Calculated properties

TaPt2, (001) film, about 10 Å thick, with Pd for the outermost Pt by BEEF-vdW -> work function 4.9 eV
orthorhombic CaRhSn<sub>2</sub> in #63, (001) facet, 3.7 Å thin film by SCAN+rVV10 -> work function 4.4 eV
L12 ZrPt<sub>3</sub>, (111) facet, 9.2 Å thin film by DFT-PBEsol -> work function 5.1 eV
monoclinic Y<sub>8</sub>IrZn<sub>2</sub> in #12, (110) facet, 4.8 Å thin film by DFT-r2SCAN -> work function 2.9 eV
SrZn<sub>2</sub>Al<sub>2</sub>, (100)-oriented slab, thickness t ≈ 8 Å (ordered-cell indices), In substitution at the outermost Al sites by DFT-r2SCAN -> work function 3.9 eV
orthorhombic Fe<sub>2</sub>Pt<sub>3</sub>Al in #65, (010) facet, 17.5 Å thin film by DFT-r2SCAN -> work function 4.9 eV
monoclinic TiNb<sub>2</sub>C<sub>2</sub> in #15, (110) facet, 17.8 Å thin film by vdW-DF-cx -> work function 3.4 eV
Fe5Pt5Pd2 in C2/m, (100) surface, 6.0 Å film by DFT-PBEsol -> work function 4.9 eV